Compound; System; Method; Remark; Average initial-state Ga 1s binding energy shift of the 21 atoms coordinated by 4 O, relative to the average over all Ga atoms [eV]; Average initial-state Ga 1s binding energy shift of the 3 atoms coordinated by 5 O, relative to the average over all Ga atoms [eV]
amorphous InGaZnO4 quenched at 270 K/ps; 24 Ga atoms, defect-free, quenched sample 2; r2SCAN; "not checked against measurements; a learned potential made the glass"; 0.00; 0.02